DFT results

- SrLaAgSi3 in Fmmm: r2SCAN CIELAB lightness 72, CIELAB red-green coordinate a* -6, b* coordinate in CIELAB colour space -1, CIE 1976 a,b chroma 6
- BiCoZr4 in No. 11: r2SCAN CIELAB lightness 77, CIELAB red-green coordinate a* 1, b* coordinate in CIELAB colour space 1, CIE 1976 a,b chroma 1
- NiFeGe4 in No. 140: r2SCAN CIELAB lightness 80, CIELAB red-green coordinate a* 1, b* coordinate in CIELAB colour space 2, CIE 1976 a,b chroma 2
- Zn6La2Sr in No. 191: r2SCAN CIELAB lightness 82, CIELAB red-green coordinate a* -1, b* coordinate in CIELAB colour space 6, CIE 1976 a,b chroma 6
- InCuHf in No. 63: r2SCAN CIELAB lightness 78, CIELAB red-green coordinate a* -1, b* coordinate in CIELAB colour space 3, CIE 1976 a,b chroma 3
- Al2RuNi9 in No. 123: r2SCAN CIELAB lightness 86, CIELAB red-green coordinate a* 0.00, b* coordinate in CIELAB colour space 4, CIE 1976 a,b chroma 4
- BiNi4La2Sb3 in No. 115: r2SCAN CIELAB lightness 75, CIELAB red-green coordinate a* 0.00, b* coordinate in CIELAB colour space 7, CIE 1976 a,b chroma 7
- AlRh7 in No. 225: r2SCAN CIELAB lightness 91, CIELAB red-green coordinate a* -1, b* coordinate in CIELAB colour space 5, CIE 1976 a,b chroma 5